DFT results

| Formula | Space group | Case | Method | Result |
|---|---|---|---|---|
| Ru2 V1 Zn1 | P4/mmm, No. 123 | under 4 GPa | PBEsol | volume 13 Å³ per atom |
| ordered Mg0.5Cd0.25Zn0.25Se0.25S0.75 | Cm, No. 8 | - | r2SCAN | density 3.578 g/cm³; mean distance to the nearest neighbour 2.411 Å; lattice constant a 8.122 Å; lattice constant b 8.111 Å; lattice constant c 6.943 Å; β of the conventional cell 125.4 ° |
| Cd1 Pb2 Se4 Sn1 | R3m, No. 160 | - | HSE06 | calculated band gap 0.7 eV |
| Hf2 Rh3 Ti1 | P4/mmm, No. 123 | - | r2SCAN | density of states within about 0.2 eV of the Fermi level 0.909 states/eV per atom; Drude plasma energy (in the basal plane) 5.312 eV; resistivity times mean free path, ρλ (in the basal plane) 7.753 10⁻¹⁶ Ω m² |
| As2 La1 Mg2 | C2/m, No. 12 | - | optPBE-vdW | calculated band gap 0.0 eV |
| ordered Cd0.8Hg0.2Se0.4Te0.6 | R3m, No. 160 | - | PET-MAD-S 1.6+D3(BJ) (machine-learned potential) | volume 32 Å³ per atom |
| HfSi3C4 | P-4m2 | - | HSE06 | calculated smallest direct gap 1.748 eV |
| Ag1 Au4 | I4/mmm, No. 139 | - | r2SCAN | density 17.02 g/cm³; mean distance to the nearest neighbour 2.900 Å; lattice constant a 2.928 Å; lattice constant c 20.39 Å; mean distance from the Ag site to its 12 nearest neighbours 2.907 Å |
| ordered Ba0.25Sr0.25Ca0.5O2 | C2/m, No. 12 | - | r2SCAN | density 4.213 g/cm³; mean distance to the nearest neighbour 1.790 Å; lattice constant a 12.41 Å; lattice constant b 4.957 Å; lattice constant c 6.222 Å; β of the conventional cell 116.9 ° |
| lithium aluminum diselenide (LiAlSe2) | P-3m1, No. 164 | - | RPA@r2SCAN | formation energy -1.3 eV per atom |
| As6 Cd2 Ge3 Zn1 | C2, No. 5 | - | r2SCAN | volume 24 Å³ per atom |
| Cu1 Ga2 Sr1 Zn1 | I-4m2, No. 119 | keeping the SrAuZnGa2 lattice | vdW-DF-cx | density of states within about 0.2 eV of the Fermi level 0.460 states/eV per atom |